PtCa3N (space group Pnma, orthorhombic), (1 0 0) facet | r2SCAN | surface energy: 0.78 J/m²
gold(III) phosphate (AuPO4) (space group C2/c, monoclinic), (1 1 -1) facet | r2SCAN | surface energy: 0.65 J/m²
N2S3O5 (space group P2_1/c, monoclinic), (1 2 0) facet | r2SCAN+rVV10 | surface energy: 0.17 J/m²
AuNb6Sb (space group Pm-3, cubic), (2 1 0) facet | r2SCAN | surface energy: 1.98 J/m²
W8Ti8Tl7NaO40F8 (space group Cm, monoclinic), (0 2 1) facet | r2SCAN | surface energy: 0.71 J/m²
AlCo2Fe2 (space group R-3m, rhombohedral), (11-20) facet | r2SCAN | surface energy: 2.44 J/m²
BiPbTl2 (space group P4/mmm, tetragonal), (1 0 0) facet | r2SCAN | surface energy: 0.31 J/m²
Ni4Ge3Si (space group P21/m), (016) surface, no spin | r2SCAN | surface energy: 1.54 J/m²
BiTh2P (space group R-3m, rhombohedral), (10-14) facet | r2SCAN | surface energy: 0.80 J/m²
AgCu16Hg8Si7Te24S8 (space group Cm), (110) surface | r2SCAN+rVV10 | surface energy: 0.45 J/m²
ordered Sn0.5Ge0.5O2 (space group P2_1/c, monoclinic), (0 1 0) facet | r2SCAN | surface energy: 1.27 J/m²
Pd3Se4 (space group Fd-3m, cubic), (1 1 0) facet | RPBE | surface energy: 0.36 J/m²
Ti2Ga5 (space group P4/mbm), (001) surface | r2SCAN | surface energy: 1.49 J/m²
AlRbI3 (space group P2_1/c, monoclinic), (1 1 -1) facet | r2SCAN+rVV10 (remark: perhaps lowered by a distortion) | surface energy: 0.17 J/m²
Ga3Rh (space group P4_2/mnm, tetragonal), (0 0 1) facet | r2SCAN | surface energy: 1.01 J/m²
TiCo2Ge (space group Fm-3m, cubic), (3 3 1) facet | r2SCAN | surface energy: 2.40 J/m²